Simulation summary

Calculations on CH3CH2O adsorbed on Ir(111) precovered with 3.1 acac per nm² (1.61 nm² cell, acac: acetylacetonate) with rev-vdW-DF2 (remark: the layer has a lower arrangement that the search missed; the search may have missed a lower arrangement of the layer) yield a total net Bader charge summed over the adsorbate atoms of -0.42 e, a ΔWF on adsorption of -0.01 eV and a wavenumber of the stiffest harmonic adsorbate mode of 3023 1/cm.